| crystal | symmetry | system | theory | remark | result | experiment |
|---|---|---|---|---|---|---|
| copper(II) oxide | P42/mmc | at the lattice parameters of AgO | DFT-r2SCAN | - | near-Fermi-level density of states (DOS, window half-width ≈ 0.2 eV) 0.624 states/eV per atom; mean Fermi speed 2.720 10⁵ m/s; C11 52.64 GPa; C12 22.92 GPa; C13 -8.73 GPa; C33 141.1 GPa | - |
| Heusler MnRu2Si | Fm-3m | +3% biaxial strain in the (001) plane, other dimensions held | RPBE | - | near-Fermi-level density of states (DOS, window half-width ≈ 0.2 eV) 0.609 states/eV per atom; mean Fermi speed 2.875 10⁵ m/s; spin polarization near the Fermi level 94.56 %; maximum spin magnetic moment on a single atom 2.914 μB | - |
| tungsten aluminum boride (WAlB3) | Cm | at the lattice parameters of CrAlB3 | DFT-PBEsol | - | near-Fermi-level density of states (DOS, window half-width ≈ 0.2 eV) 0.095 states/eV per atom | - |
| TaC | P63/mmc | - | DFT-PBE | - | near-Fermi-level density of states (DOS, window half-width ≈ 0.2 eV) 0.437 states/eV per atom; arithmetic mean of the Voigt and Reuss shear moduli 85.75 GPa; polycrystalline Young's modulus (Hill) 231.6 GPa | TaC (B1, Fm-3m): shear modulus = 220 GPa (300 K); TaC (Fm-3m): Young's modulus = 560 GPa |
| InAlAsSb | P3m1 | -3% uniaxial strain parallel to [11-20] | DFT (LDA) | - | near-Fermi-level density of states (DOS, window half-width ≈ 0.2 eV) 0.062 states/eV per atom; energy difference ΔE with respect to the unstrained lattice 5.728 meV per atom; uniaxial stress σ (positive in tension) -2.221 GPa | - |
| CoMn intermetallic | R-3m | - | DFT-PBEsol | doubtful | near-Fermi-level density of states (DOS, window half-width ≈ 0.2 eV) 1.625 states/eV per atom; spin polarization near the Fermi level -4.94 %; maximum spin magnetic moment on a single atom 0.289 μB | - |
| SrAl2SnO6 | P4/mmm | - | r2SCAN+rVV10 | doubtful | near-Fermi-level density of states (DOS, window half-width ≈ 0.2 eV) 0.123 states/eV per atom | - |
| zinc ruthenium phosphide (ZnRuP2) | R3m | - | DFT-r2SCAN | - | near-Fermi-level density of states (DOS, window half-width ≈ 0.2 eV) 0.674 states/eV per atom; mean Fermi speed 3.965 10⁵ m/s | - |
| MnFePtPd | Pmmm | - | DFT-PBEsol | not the ground state | near-Fermi-level density of states (DOS, window half-width ≈ 0.2 eV) 1.060 states/eV per atom; spin polarization near the Fermi level -55.38 %; maximum spin magnetic moment on a single atom 3.537 μB | - |
| TiCuInAl intermetallic | P4mm | - | DFT-PBE | - | near-Fermi-level density of states (DOS, window half-width ≈ 0.2 eV) 0.566 states/eV per atom; mean Fermi speed 3.264 10⁵ m/s | - |
| titanium vanadium molybdenum nitride (TiVMoN3) | P3m1 | under 1.5 GPa pressure | DFT-r2SCAN | - | near-Fermi-level density of states (DOS, window half-width ≈ 0.2 eV) 0.495 states/eV per atom | - |
| triniobium tin | Pm-3n | at the lattice parameters of Nb3Ge | rSCAN | - | near-Fermi-level density of states (DOS, window half-width ≈ 0.2 eV) 1.273 states/eV per atom | - |
| MoReS2Se2 | - | two-dimensional crystal | WC | - | near-Fermi-level density of states (DOS, window half-width ≈ 0.2 eV) 0.472 states/eV per atom | - |
| B2 NiAl | Pm-3m | - | PW91 | - | near-Fermi-level density of states (DOS, window half-width ≈ 0.2 eV) 0.411 states/eV per atom; mean Fermi speed 7.391 10⁵ m/s | - |
| In2NSb | R3m | +0.75% uniaxial strain along [11-20] | DFT-PBEsol | - | near-Fermi-level density of states (DOS, window half-width ≈ 0.2 eV) 0.354 states/eV per atom; energy difference ΔE with respect to the unstrained lattice 0.082 meV per atom; uniaxial stress σ (positive in tension) 0.284 GPa | - |
| HgAg3 intermetallic | Pm-3m | - | DFT (LDA) | - | near-Fermi-level density of states (DOS, window half-width ≈ 0.2 eV) 0.256 states/eV per atom; mean Fermi speed 12.55 10⁵ m/s | - |